First-principles data

Compound  Space group  Method  Formation energy [eV atom⁻¹]
Pb2GaBr6Cl  P1  r2SCAN+rVV10  -1.06
RbAs3O4Cl2  P1  r2SCANh  -1.38